## (100)-oriented Pd₂Pt₃ surface (C2/m, #12), 8.0 Å film
vdW-DF-C09 results
density of states within about 0.2 eV of the Fermi level: 1.706 states/eV per atom

## MoSiC₂ (P3m1, #156), Al replacing Si (Al_Si) (site 2 of 2), 1 in 8
revPBE results
remark: doubtful: it includes the strain energy of another functional's geometry
substitution energy: 0.53 eV